When layered hexagonal GaN alloyed with Sc (25% of the cation sublattice), flat layers imposed (0 GPa, Ga$_{36}$Sc$_{12}$N$_{48}$ quasirandom supercell, single configuration) is calculated with r2SCAN+rVV10, the effective coordination number of Ga is 3.9, the mean bond length of Ga is 1.983 Å, the effective coordination number of Sc is 4.6, the mean bond length of Sc is 2.119 Å, the effective coordination number of N is 4.0 and the mean bond length of N is 2.015 Å.
When Sn on Si's site in β-Si3N4 in P63/m (charge -2, Sn relaxed off the site, like an interstitial beside a vacancy) is calculated with r²SCAN, the displacement of Sn from the lattice site is 1.79 Å.
We ran ωB97X-D3(BJ) on the transition state of the gas-phase silylation RhH(CO)4 + Si2H6 → Rh(SiH3)(CO)4 + SiH4 (singlet path) and found that its magnitude of the imaginary frequency is 866 cm-1, its H-Si distance (additional bond between the two reactants) is 1.63 Å, its H-Si Mayer bond order (additional bond between the two reactants) is 0.38 and its total Hirshfeld charge on the first reactant's atoms is -0.35 e.
We ran B2GP-PLYP-D3(BJ)//ωB97X-D3(BJ) on gaseous YCl3 (name: yttrium trichloride) (remark: not checked against measurements) and found that its vertical ionization energy is 11.35 eV, its adiabatic ionization energy is 10.60 eV, its vertical electron affinity is 1.40 eV, its adiabatic electron affinity is 1.52 eV and its anion vertical detachment energy is 1.68 eV.